Computed values

Within RPBE, Al on the Si site at the Σ3 (112)[1-10] symmetric tilt GB in CaF₂-type CoSi2 (number of solute atoms per unit GB area = 0.96 nm⁻²) (remark: not checked against measurements) is found to have a minimum E_seg with respect to an equivalent bulk CoSi2 site (negative if bound) of -0.47 eV.